| Crystal | Case | Functional | Remark | Result |
|---|---|---|---|---|
| the first transition state in the aqueous cleavage of the Si-N bond of Si(OH)3-NHSiH3 (a cluster model of silicon nitride) by HF with H3O⁺ | 3 further explicit waters, etchant at 1 mol/L, its parts already together, associative path; at this point: Si-F forms and H transfer | B3LYP-D4/C-PCM | - | Si-N bond distance (bond to the leaving group) 1.855 Å; modulus of the imaginary frequency ω_i 126 cm^-1; r(Si–F, forming) 2.479 Å; angle of the bond being formed to the leaving-group bond 172 degrees |
| 4H-SiC:N (P63mc, [N] = 1.3×10²¹ cm⁻³, 2.78% of Si sites) | r2SCAN cell dimensions of the dopant-free crystal, periodic neutral dopants, k site 4-fold coordinated by C, local point group m, spin-orbit effects excluded | LAK on r2SCAN geometries | not checked against measurements; another form is close in energy, and other methods may prefer it; the valence band edge is ill-defined | computed mean energy of the second-lowest minority-spin impurity band in the gap (above the valence band edge) 2.31 eV; computed bottom of the second-lowest minority-spin impurity band in the gap (above the valence band edge) 1.90 eV; computed top of the second-lowest minority-spin impurity band in the gap (above the valence band edge) 2.54 eV; filling of the second-lowest minority-spin impurity band in the gap 0.0 %; share on N of the second-lowest minority-spin impurity band in the gap 28 %; contribution from atoms neighbouring the N impurity to the second-lowest-lying minority-spin defect band in the gap 33 % |
| antipolar Pbca-ZrO2 with 6.25% of the host cations replaced by silicon | ε_xx = ε_yy = +2% referred to the polar phase's (111) plane, this phase's own lowest-energy orientation, one SQS realization, Zr30Si2O64 | r2SCAN+rVV10 | not checked against measurements | computed VBM–CBM gap (counting any defect levels) 3.92 eV |
| tellurium-doped germanium (Fd-3m) with a substitutional dopant concentration of 6.8×10²⁰ cm⁻³ (1.56 at.%) | regularly spaced neutral dopants, constrained to the pristine r2SCAN cell, no SO coupling, CBM assigned to the L point | HSE06 on r2SCAN geometries | not checked against measurements | ΔE_V on doping (host-core aligned) -0.114 eV; spectral weight retained by the valence band edge 97 %; Te share of the VB edge 2.4 %; change in CBM energy due to doping, with the host atom cores as reference -0.163 eV; CBM spectral weight 93 %; tellurium character of the conduction band edge 2.7 % |
| InGaZnO4 quenched into the amorphous state at 270 K ps⁻¹ | O atom (bonded to 3 In and 1 Zn at 2.01 to 2.19 Å), pristine, quenched model 3 | HSE06 on r2SCAN geometries | such values missed their lab check; a learned potential made the glass; the sign means little, as η is near 1 | C_Q(¹⁷O) -2.69 MHz |
| the gas-phase silylation CuCl + SiHCl3 → Cu(SiCl3) + HCl | - | r2SCAN-D4//ωB97X-D3(BJ) | not checked against measurements | H(products) − H(reactants) at 298 K 39.6 kJ/mol |
| polar orthorhombic (Pca21) HfO2 with Y on 6.25% of the cation sites and F on 3.12% of the anion sites | σ = 0, Hf30Y2O62F2 SQS (one configuration), homogeneous P reversal through Pbcm, O anions traversing the metal planes | r²SCAN | not checked against measurements | ferroelectric switching energy barrier 172.2 meV per formula unit; energy of the switched state relative to the initial state, with the dopant sites unchanged 0.0 meV per formula unit; ½ΔP on switching, c-axis component 67.3 μC/cm2 |
| Gd-substituted wurtzite GaN (8.33% cation-site substitution) | (0001) epitaxial film, -3% biaxial strain, alloy modeled by one Ga44Gd4N48 SQS | r2SCAN+rVV10 | not checked against measurements | ε_11^S (static, ⊥ c) 9.63; ε_∥(0) for E ∥ c at fixed strain 11.06 |
| gaseous MoO2Cl2(NMe3)⁻ | doublet, anion of: dichlorodioxo(trimethylamine)molybdenum | ωB97X-D3(BJ) | - | largest Cl–Mo–N bond angle 177 degrees; smallest Cl–Mo–O bond angle 98 degrees; largest Cl–Mo–O bond angle 118 degrees; angle subtended at Mo by N and O 83 degrees; oxygen–molybdenum–oxygen angle 121 degrees |
| the gas-phase reaction MoI4 + H2 → MoHI3 + HI | - | r2SCAN-D4//PBE0-D3(BJ) | not checked against measurements | molar enthalpy of reaction, Δ_rH_m, at 298 K 129.8 kJ/mol |
| InMe3 adsorbed on Si(111), with one H on each top Si atom | intact molecule, surface coverage 0.87 nm^-2 | r2SCAN+rVV10 | - | total Bader charge summed over the adsorbate atoms, net of nuclear charge -0.03 e; adsorption-induced vacuum level shift 0.18 eV |
| (Li, Nb)-codoped w-GaN with Li on 16.7% and Nb on 16.7% of cation sites | unstressed, disorder represented by a single Ga32Li8Nb8N48 quasirandom cell | r2SCAN+rVV10 | the gap is narrow, which makes responses unsure | mean Z* of N normal to the c axis -2.71 e; average Born effective charge of N along the c axis -2.94 e |
| the gas-phase reaction TaCl4(NHEt) → TaCl4(NH2) + C2H4 | - | ωB97M(2)//PBE0-D3(BJ) | not checked against measurements | ΔH^‡(298 K), single step 273.0 kJ/mol |
| aqueous cleavage of the Ge-Ge bond of GeH2(GeH3)-GeH3 (a cluster model of germanium) by water (helped by F⁻) | reactants plus 3 explicit H2O, etchant conc. 1 M, direct non-adduct route | r2SCAN-D4/SMD//B3LYP-D4 | this method missed its lab check | free energy of the pre-reaction complex with respect to the isolated reactants at 25 °C 25.3 kJ/mol; G_rel of the intermediate after bond scission and attachment of a new group to the center (25 °C, reference: separated reactants) 137.1 kJ/mol; Gibbs free energy change from the isolated reactants to the second transition state (involving 2 H transfers) at 25 °C 136.9 kJ/mol; ΔG(separated reactants → product complex) at 25 °C 50.1 kJ/mol |
| SiH2Cl2* → SiH2Cl* + Cl* on W(110) | - | rev-vdW-DF2 | it probably has a faster way to split | silicon-chlorine distance in the activated complex (bond being broken) 2.56 Å; transition-state imaginary-mode wavenumber with immobile slab atoms, sign dropped 125 cm^-1; net adsorbate charge at the transition state from Bader analysis -0.92 e; ΔE_ZPE‡ for the forward reaction -0.02 eV |
| gas-phase reaction ScCp2(OiPr) → ScCp2 + OiPr | - | ωB97M-V//PBE0-D3(BJ) | not checked against measurements; unsure, as CCSD(T) disagrees | reaction enthalpy for bond cleavage at 298 K 439.2 kJ/mol; Δ_rG (298 K, 1 bar) 381 kJ/mol; Δ_rG (500 K, 1 bar) 340 kJ/mol; Δ_rG (700 K, 1 bar) 299 kJ/mol |